Computed values

We ran PBEsol on Ba2SrTi3O9 in Cmmm, #65 (remark: doubtful) and found that its mh* (harmonic average over directions) is 1.116 m0.
When ordered Sn0.5Ge0.5Si2N4 in Pm, #6 (biaxially strained by +1.6% in the (001) plane) is calculated with PBE, the mh* (harmonic average over directions) is 1.273 m0 and the ⟨σ∥⟩ (tension positive) is 4.986 GPa.
When YInTaNbO8 in P2 is calculated with PBEsol, the volume is 12.3 Å^3/atom.
When Pb2ZnH6 in I4/mmm, #139 is calculated with PBEsol (remark: doubtful), the mean Zn-site bond distance (CN = 2) is 1.779 Å.